1. BiMgCsBr<sub>6</sub> (P312): r²SCAN volume 40.7 Å³/atom